Computed values

non-crystalline In-Zn oxide of metal composition In:Zn = 5:1, O atom (bonded to 3 In; to 3 In and 1 Zn without the defect; 3.06 Å from the defect) at interstitial H (charge -1; as H on metal; nearest metals In at 1.9 Å, In at 2.0 Å, Zn at 2.7 Å, In at 2.9 Å and In at 3.5 Å) / LAK on r²SCAN geometries (remark: such values missed their lab check; a learned potential made the glass; usually not the lowest form at this charge; includes a lasting rearrangement of the glass) / NQCC C_Q for ¹⁷O 5.10 MHz
am-In₂O₃, O atom (bonded to 4 In; 2.87 Å from the defect) at interstitial H (charge -1; as a hydroxyl; nearest metals In at 2.3 Å, In at 2.7 Å, In at 2.7 Å, In at 2.8 Å and In at 3.1 Å) / r2SCAN (remark: such values missed their lab check; a learned potential made the glass; it may ionize in a larger cell; metals trap two of the electrons, and in HSE06 such forms are almost never as stable as charge +1; includes a lasting rearrangement of the glass; the sign means little, as η is near 1) / NQCC C_Q for ¹⁷O -2.06 MHz / asymmetry parameter η of the electric field gradient tensor 0.95
In-Ga-Zn oxide (amorphous, 2:1:3 metal atomic ratio), O atom (bonded to 4 In; 3.92 Å from the defect) at an O vacancy (charge +2; the missing O was bonded to 2 In and 1 Zn; nearest metals Zn at 2.1 Å, In at 2.4 Å, In at 2.8 Å, Zn at 3.1 Å and Zn at 3.1 Å) / r2SCAN (remark: such values missed their lab check; a learned potential made the glass; includes a lasting rearrangement of the glass) / NQCC C_Q for ¹⁷O -1.49 MHz / asymmetry parameter η of the electric field gradient tensor 0.26
In-Ga-Zn oxide (amorphous, 1:3:6 metal atomic ratio), O atom (bonded to 2 In and 1 Zn; 2.59 Å from the defect) at an O vacancy with one H 2.4 Å away (charge -1; as H on metal; the missing O was bonded to 2 In, 1 Ga and 1 Zn; the metals nearest to the vacant site are In at 1.7 Å, Ga at 1.9 Å, Zn at 2.3 Å, In at 2.6 Å and Zn at 3.4 Å) / HSE06 on r²SCAN geometries (remark: such values missed their lab check; a learned potential made the glass; it may ionize in a larger cell; metals trap two of the electrons, and in HSE06 such forms are almost never as stable as charge +1) / NQCC C_Q for ¹⁷O 4.37 MHz
In-Ga-Zn oxide (amorphous, 3:2:1 metal atomic ratio), O atom (neighbours Ga at 1.88 Å (which has 4 O), Ga at 1.95 Å (3 O), Zn at 2.01 Å (5 O), In at 2.32 Å (5 O); 2.52 Å from the defect) at an O vacancy (charge 0; the missing O was bonded to 2 In, 1 Ga and 1 Zn; nearest metals Zn at 1.5 Å, Ga at 1.7 Å, In at 2.2 Å, In at 2.7 Å and In at 3.2 Å) / r2SCAN (remark: such values missed their lab check; a learned potential made the glass) / NQCC C_Q for ¹⁷O -3.67 MHz / asymmetry parameter η of the electric field gradient tensor 0.77
amorphous In-Ga-Zn oxide (In:Ga:Zn = 1:2:1), O atom (bonded to 1 In, 2 Ga and 1 Zn; 2.69 Å from the defect) at interstitial H (charge -1; as a hydroxyl; nearest metals Ga at 2.3 Å, Ga at 2.4 Å, In at 2.5 Å, Ga at 2.6 Å and In at 2.9 Å) / r2SCAN (remark: such values missed their lab check; a learned potential made the glass; metals trap two of the electrons, and in HSE06 such forms are almost never as stable as charge +1; includes a lasting rearrangement of the glass) / NQCC C_Q for ¹⁷O 3.25 MHz / asymmetry parameter η of the electric field gradient tensor 0.55
In-Ga-Zn oxide (amorphous, 1:4:1 metal atomic ratio), O atom (bonded to 1 In, 2 Ga and 1 Zn; 3.12 Å from the defect) at interstitial H (charge -1; as H on metal; nearest metals In at 1.8 Å, Ga at 2.2 Å, Ga at 2.5 Å, Ga at 2.7 Å and In at 2.8 Å) / LAK on r²SCAN geometries (remark: such values missed their lab check; a learned potential made the glass; usually not the lowest form at this charge; includes a lasting rearrangement of the glass) / NQCC C_Q for ¹⁷O 2.70 MHz
amorphous Ga2O3, O atom (bonded to 2 Ga; to 3 Ga without the defect; 3.18 Å from the defect) at interstitial H (charge -1; as a hydroxyl; nearest metals Ga at 2.5 Å, Ga at 2.5 Å, Ga at 2.7 Å, Ga at 2.9 Å and Ga at 3.1 Å) / LAK on r²SCAN geometries (remark: such values missed their lab check; a learned potential made the glass; metals trap two of the electrons) / NQCC C_Q for ¹⁷O 4.96 MHz
non-crystalline Ga-Zn oxide of metal composition Ga:Zn = 1:1, O atom (bonded to 2 Ga and 2 Zn; 2.85 Å from the defect) at an O vacancy holding one H (charge +1; as H on metal; the missing O was bonded to 1 Ga and 2 Zn; nearest metals Ga at 1.7 Å, Zn at 2.0 Å, Zn at 2.2 Å, Zn at 2.9 Å and Zn at 3.8 Å) / r2SCAN (remark: such values missed their lab check; a learned potential made the glass) / NQCC C_Q for ¹⁷O 3.28 MHz / asymmetry parameter η of the electric field gradient tensor 0.37
amorphous Ga-Zn oxide (Ga:Zn = 1:2), O atom (bonded to 1 Ga and 3 Zn; 3.91 Å from the defect) at an O vacancy (charge 0; the missing O was bonded to 3 Ga and 1 Zn; nearest metals Ga at 1.6 Å, Ga at 1.7 Å, Ga at 2.1 Å, Zn at 2.4 Å and Ga at 3.1 Å) / r2SCAN (remark: such values missed their lab check; a learned potential made the glass) / NQCC C_Q for ¹⁷O 2.49 MHz / asymmetry parameter η of the electric field gradient tensor 0.54
In-Ga-Zn oxide (amorphous, 2:1:1 metal atomic ratio), O atom (bonded to 1 In, 1 Ga and 2 Zn; 2.85 Å from the defect) at an O vacancy holding one H (charge +1; as H on metal; the missing O was bonded to 3 In and 1 Zn; nearest metals In at 2.0 Å, Zn at 2.0 Å, In at 2.3 Å, In at 2.4 Å and Ga at 3.2 Å) / r2SCAN (remark: such values missed their lab check; a learned potential made the glass) / NQCC C_Q for ¹⁷O 3.46 MHz / asymmetry parameter η of the electric field gradient tensor 0.38
amorphous In-Ga oxide (In:Ga = 1:1), O atom (bonded to 4 In; 3.08 Å from the defect) at interstitial H (charge -1; as a hydroxyl; nearest metals Ga at 2.3 Å, Ga at 2.5 Å, In at 2.5 Å, In at 3.2 Å and In at 3.2 Å) / HSE06 on r²SCAN geometries (remark: such values missed their lab check; a learned potential made the glass; metals trap two of the electrons, and in HSE06 such forms are almost never as stable as charge +1; includes a lasting rearrangement of the glass; the sign means little, as η is near 1) / NQCC C_Q for ¹⁷O 3.21 MHz
non-crystalline Ga-Zn oxide of metal composition Ga:Zn = 5:1, O atom (bonded to 2 Ga and 1 Zn; 3.04 Å from the defect) at interstitial H (charge -1; as a hydroxyl; nearest metals Zn at 2.3 Å, Ga at 2.3 Å, Ga at 2.4 Å, Ga at 2.7 Å and Ga at 3.0 Å) / HSE06 on r²SCAN geometries (remark: such values missed their lab check; a learned potential made the glass; metals trap two of the electrons; includes a lasting rearrangement of the glass) / NQCC C_Q for ¹⁷O 5.66 MHz
non-crystalline Ga-Zn oxide of metal composition Ga:Zn = 1:5, O atom (bonded to 1 Ga and 3 Zn; 3.59 Å from the defect) at interstitial H (charge -1; as a hydroxyl; nearest metals Zn at 2.4 Å, Ga at 2.4 Å, Zn at 2.5 Å, Zn at 2.7 Å and Zn at 2.7 Å) / LAK on r²SCAN geometries (remark: such values missed their lab check; a learned potential made the glass; metals trap two of the electrons, and in HSE06 such forms are almost never as stable as charge +1; includes a lasting rearrangement of the glass) / NQCC C_Q for ¹⁷O -3.72 MHz
non-crystalline Ga-Zn oxide of metal composition Ga:Zn = 2:1, O atom (bonded to 2 Ga and 1 Zn; 2.53 Å from the defect) at interstitial H (charge -1; as a hydroxyl; nearest metals Ga at 2.4 Å, Zn at 2.4 Å, Zn at 2.5 Å, Ga at 3.0 Å and Ga at 3.4 Å) / LAK on r²SCAN geometries (remark: such values missed their lab check; a learned potential made the glass; metals trap two of the electrons; includes a lasting rearrangement of the glass) / NQCC C_Q for ¹⁷O 2.96 MHz
In-Ga-Zn oxide (amorphous, 2:3:1 metal atomic ratio), O atom (bonded to 2 In and 1 Ga; 1.91 Å from the defect) at interstitial H (charge -1; as a hydroxyl; nearest metals Ga at 2.5 Å, In at 2.6 Å, In at 2.7 Å, In at 3.0 Å and In at 3.2 Å) / HSE06 on r²SCAN geometries (remark: such values missed their lab check; a learned potential made the glass; it may ionize in a larger cell; metals trap two of the electrons, and in HSE06 such forms are almost never as stable as charge +1) / NQCC C_Q for ¹⁷O 3.70 MHz